formula, space group, case, functional, remark, result
HfPt6Cu, P4/mmm, "neutral Cu vacancy, supercell size: 32 atoms", r2SCAN meta-GGA, -, density of states within about 0.4 eV of the Fermi level 0.770 states/eV per atom
Hf2RuAl3, R-3m, "neutral C interstitial, 24-atom cell", DFT (PBEsol), -, density of states within about 0.4 eV of the Fermi level 0.666 states/eV per atom
SrScSb, P4/nmm, "neutral Sr vacancy, supercell size: 24 atoms", r2SCAN meta-GGA, -, density of states within about 0.4 eV of the Fermi level 0.981 states/eV per atom
ScMnFe4, F-43m, "Mo on the Fe site, with 25% molybdenum", SCAN+rVV10, doubtful, density of states within about 0.4 eV of the Fermi level 0.664 states/eV per atom; spin polarisation near the Fermi level -14.87 %; net spin moment of the cell 7.816 μB; largest spin moment on one atom 3.675 μB
Ba2Pd3AuSn4, P-4m2, "neutral Sn vacancy (site 1 of 3), 30-atom cell", r2SCAN meta-GGA, -, density of states within about 0.4 eV of the Fermi level 0.544 states/eV per atom
CaMg8Y3, P3m1, "neutral Y vacancy (next to 12 Mg and 4 Y), supercell size: 36 atoms", DFT (PBEsol), -, density of states within about 0.4 eV of the Fermi level 0.947 states/eV per atom
SrPbAl2O6, Fm-3m, -, rSCAN, -, density of states within about 0.4 eV of the Fermi level 0.572 states/eV per atom
Hf2TiRh2NiAl3, Amm2, "neutral Al vacancy (4-fold site), 27-atom cell", r2SCAN+SOC, -, density of states within about 0.4 eV of the Fermi level 0.508 states/eV per atom
CaLaAuCu, F-43m, "neutral Au antisite on the La site, supercell size: 32 atoms", DFT (PBEsol), -, density of states within about 0.4 eV of the Fermi level 0.659 states/eV per atom
Ba2Au3Zn4Ge, P-4m2, "Ag on the Au site (5-fold site), with 6.67% silver", BEEF-vdW, -, density of states within about 0.4 eV of the Fermi level 0.487 states/eV per atom
θ-TaN, P-6m2, "Sc on the Ta site, 1 in every 18 substituted", DFT (PBEsol), -, density of states within about 0.4 eV of the Fermi level 0.264 states/eV per atom
ordered Zr0.5Ti0.5Au3, C2/m, "neutral Au vacancy (next to 8 Au, 3 Ti and 1 Zr), supercell size: 32 atoms", r2SCAN meta-GGA, -, density of states within about 0.4 eV of the Fermi level 0.621 states/eV per atom
Zr5AlC2, P-6m2, "neutral Al vacancy, supercell size: 32 atoms", HSE06 hybrid DFT, -, density of states within about 0.4 eV of the Fermi level 0.394 states/eV per atom
Zr2HfPdSi4, Pm, -, r2SCAN meta-GGA, -, density of states within about 0.4 eV of the Fermi level 0.471 states/eV per atom
Ti2TaSi6, C222, -, rev-vdW-DF2, -, density of states within about 0.4 eV of the Fermi level 0.317 states/eV per atom
VMo6, R-3m, -, r2SCAN meta-GGA, -, density of states within about 0.4 eV of the Fermi level 0.521 states/eV per atom
ordered BaCuP0.5Sb0.5, Amm2, -, DFT (PBEsol), -, density of states within about 0.4 eV of the Fermi level 0.298 states/eV per atom
Zr4RhCu3, R-3m, "Pt on the Rh site, 1 in every 4 substituted", HSE06 hybrid DFT, -, density of states within about 0.4 eV of the Fermi level 0.644 states/eV per atom
L12 CrNi3, Pm-3m, "neutral O interstitial, 32-atom cell", DFT (PBEsol), -, density of states within about 0.4 eV of the Fermi level 1.183 states/eV per atom; spin polarisation near the Fermi level 57.93 %; net spin moment of the cell 21.76 μB; largest spin moment on one atom 2.196 μB
Zr2IrCo3, R-3m, "neutral Zr vacancy, supercell size: 24 atoms", r2SCAN meta-GGA, -, density of states within about 0.4 eV of the Fermi level 0.911 states/eV per atom; spin polarisation near the Fermi level -39.59 %; net spin moment of the cell 15.69 μB; largest spin moment on one atom 1.760 μB
AlB2-type MgB2, P6/mmm, "Bi substituting for Mg, 6.25% Bi", r2SCAN+SOC, -, density of states within about 0.4 eV of the Fermi level 0.202 states/eV per atom
Au5SiSb, P4/mmm, -, HSE06 hybrid DFT, -, density of states within about 0.4 eV of the Fermi level 0.238 states/eV per atom
Ru2RhAl3, P4/mmm, "Au on the Rh site, 1 in every 4 substituted", r2SCAN meta-GGA, -, density of states within about 0.4 eV of the Fermi level 0.483 states/eV per atom
Pt2B, P63/mmc, "Pd substituting for Pt, 1 in 16", HSE06 hybrid DFT, -, density of states within about 0.4 eV of the Fermi level 0.390 states/eV per atom
A15 Mo3Ge, -, "Co on the Ge site, with 25% cobalt", HSE06 hybrid DFT, -, density of states within about 0.4 eV of the Fermi level 0.427 states/eV per atom; spin polarisation near the Fermi level -7.15 %; net spin moment of the cell 2.658 μB; largest spin moment on one atom 2.361 μB
CrFe4Rh, F-43m, "neutral Cr-on-Fe antisite, 24-atom cell", BLYP, doubtful, density of states within about 0.4 eV of the Fermi level 1.022 states/eV per atom; spin polarisation near the Fermi level -2.80 %; net spin moment of the cell 20.89 μB; largest spin moment on one atom 2.899 μB
Ba3Mg2Al7, R-3m, "Cd on the Al site (6-fold site), 1 in every 28 substituted", AM05, -, density of states within about 0.4 eV of the Fermi level 0.474 states/eV per atom
Au5Ag3In6Sn2, Pmm2, "neutral Sn vacancy (next to 1 Ag and 6 Au), supercell size: 32 atoms", r2SCAN+SOC, doubtful, density of states within about 0.4 eV of the Fermi level 0.343 states/eV per atom
CrSnO2, R-3m, "N on the O site, 1 in every 14 substituted", HSE06 hybrid DFT, -, density of states within about 0.4 eV of the Fermi level 0.082 states/eV per atom; spin polarisation near the Fermi level 1.55 %; largest spin moment on one atom 2.654 μB
MgScPtCu, F-43m, "neutral Pt vacancy, supercell size: 32 atoms", r2SCAN+D3(BJ), -, density of states within about 0.4 eV of the Fermi level 0.541 states/eV per atom
Ti6V6MnCu2, Fmmm, -, DFT (PBEsol), -, density of states within about 0.4 eV of the Fermi level 1.188 states/eV per atom; shear modulus (Hill average) 51.25 GPa; Young's modulus (Hill average) 139.0 GPa; highest zone-centre vibration of the computed cell 283.7 cm⁻¹; energy of mixing from Ti2V2Mn and Ti2V2Cu in the I4/mmm structure -0.649 meV/atom; Poisson's ratio (Hill average) 0.356
RhCo3Al4, P4/mmm, "Ni substituting for Rh, 1 in 4", PBEsol+SOC, -, "density of states within about 0.4 eV of the Fermi level 0.489 states/eV per atom; net spin moment of the cell 1.153 μB; largest spin moment on one atom 0.200 μB; largest orbital moment on one atom, in size 0.010 μB"